According to PBE, O6 Ru1 Sn1 Sr2 (C2/m) ([100] axis strained uniaxially by -0.5%) has a density of states N(E) averaged over approximately EF ± 0.2 eV of 0.478 states/eV per atom, a spin polarization near EF of -99.88 % and a maximum site-projected spin moment of 1.449 Bohr magnetons.